First-principles data

At the r2SCAN+rVV10 level, antipolar orthorhombic Pbca HfO2 with a beryllium cation fraction of 3.12% and a compensating oxygen-vacancy concentration of 1.56% of O sites (0% biaxial strain relative to the polar phase's (111) plane, lowest-energy orientation for this phase, one Hf31BeO63 SQS cell) (remark: not checked against measurements) shows a shortest pseudocubic lattice parameter of 5.012 Å, a b_pc (a_pc ≤ b_pc ≤ c_pc) of 5.034 Å and a longest edge of the pseudocubic cell of 5.225 Å.